## gas-phase abstraction Pt(CH3)3Cp + Cl → Pt(CH2)(CH3)2Cp + HCl
ωB97M-V//ωB97X-D3(BJ) results
remark: this method missed its lab check on transition metals' reaction enthalpies
reaction enthalpy at 298 K: -13.4 kJ/mol
Gibbs energy of reaction at 100 °C and 1 bar: -24.5 kJ/mol
Gibbs energy of reaction at 200 °C and 1 bar: -28.0 kJ/mol
Gibbs energy of reaction at 300 °C and 1 bar: -31.7 kJ/mol
Gibbs energy of reaction at 400 °C and 1 bar: -35.4 kJ/mol

## gas-phase reaction MoCl4 + CH3SH → Mo(CH3S)Cl3 + HCl
ωB97M-V//ωB97X-D3(BJ) results
remark: this method missed its lab check on transition metals' reaction enthalpies
reaction enthalpy at 298 K: 13.6 kJ/mol
Gibbs energy of reaction at 100 °C and 1 bar: 13.8 kJ/mol
Gibbs energy of reaction at 200 °C and 1 bar: 14.5 kJ/mol
Gibbs energy of reaction at 300 °C and 1 bar: 15.1 kJ/mol
Gibbs energy of reaction at 400 °C and 1 bar: 15.7 kJ/mol

## gas-phase reaction PtF6 + HCl → PtClF5 + HF
CCSD(T)//ωB97X-D3(BJ) results
remark: the same calculation in ωB97M-V missed its lab check on transition metals' reaction enthalpies; strong spin-orbit coupling is left out
reaction enthalpy at 298 K: -81.6 kJ/mol

## gas-phase reaction between RhH(CO)4 and GeH2 yielding the insertion product Rh(GeH3)(CO)4
PW6B95-D3(BJ)//ωB97X-D3(BJ) results
remark: the same calculation in ωB97M-V missed its lab check on transition metals' reaction enthalpies
reaction enthalpy at 298 K: -207.6 kJ/mol

## metathesis reaction Ti(CH3)Cl3 + Zn(C2H5)2 → Ti(C2H5)Cl3 + Zn(C2H5)(CH3) in the gas phase
PW6B95-D3(BJ)//ωB97X-D3(BJ) results
remark: not checked against measurements
reaction enthalpy at 298 K: -17.6 kJ/mol

## the gas-phase protolysis Ta(CH3)3Cl2 + PH3 → Ta(CH3)3(PH2)Cl + HCl
r2SCAN-D4//ωB97X-D3(BJ) results
remark: the same calculation in ωB97M-V missed its lab check on transition metals' reaction enthalpies
reaction enthalpy at 298 K: 147.7 kJ/mol

## metathesis reaction SiH2I2 + In(CH3)3 → SiHI2CH3 + InH(CH3)2 in the gas phase
CCSD(T)//ωB97X-D3(BJ) results
remark: not checked against measurements
reaction enthalpy at 298 K: -31.3 kJ/mol

## In(CH2)(CH3)2 + NH3 abstraction channel of the gas-phase In(CH3)3 + NH2 reaction
PBE0-D3(BJ)//ωB97X-D3(BJ) results
reaction enthalpy at 298 K: -27.7 kJ/mol